## rhombohedral IrPtGe2Si2 in R-3m, #166, +2.4% biaxial strain in (0001), no Poisson relaxation
r2SCAN results
remark: doubtful
E_strain: 19.45 meV atom⁻¹